DFT results

According to r2SCAN ΔSCF on r2SCAN+rVV10 geometries, a surface Hf atom (bonded to 4 F and 4 O; 2.2 Å below the adsorbate-free surface's top heavy atom) beside intact adsorbed dicobalt hexacarbonyl tert-butylacetylene on fluorinated monoclinic HfO2(-111), with 18.3 F per nm² (coverage 0.76 per nm²) (remark: its lab check passed, but had no case like this; the surface is metastable, as it has a lower form; a bond of the surface opens; less sure for a transition metal in a compound) has an initial-state part of the Hf 4f7/2 shift (relative to the substrate's own line) of 0.63 eV.